First-principles data

r2SCAN gives YMgCu<sub>4</sub> in F-43m (remark: not checked against measurements) a product ρλ of resistivity and mean free path (constant mean free path) of 13.2 ×10⁻¹⁶ Ω m².